DFT results

Compound  Space group  Functional  c_v at 298 K [J g⁻¹ K⁻¹]
Ag2MgSiSe4  I-42m  r2SCAN+rVV10  0.317
Al(OH)2Br·2H2O  C2/c  r2SCAN+rVV10  0.918
KBiO₂  C2/c  DFT (r2SCAN)  0.311
Ca₄SnTe₅  I4/mmm  r2SCAN+rVV10  0.264
InVO(PO₄)  P-1  r2SCAN+U  0.494
Ba2Bi2O2Te3  C2/m  r2SCAN+rVV10  0.191
AgCu₂PSe₄  I-42m  DFT (r2SCAN)  0.323
potassium tetraselenoantimonate  R3c  r2SCAN+rVV10  0.347
Fr₃Fe₂Cl₉  P6₃/mmc  r2SCAN+U+rVV10  0.302
FeGaF₆  R-3  r2SCAN+U  0.681
Mg₂InMoO₆  P1  r2SCAN+U  0.531
Na₂BeB₂O₅  C2/c  DFT (r2SCAN)  0.970
BaCaMgSbP  Cmc21  r2SCAN+rVV10  0.332
BaMgS2  Pmmn  r2SCAN+rVV10  0.407
CaMn₃Cl₈  R-3m  r2SCAN+U+rVV10  0.576
Ba₃Se₂S  Immm  r2SCAN+rVV10  0.242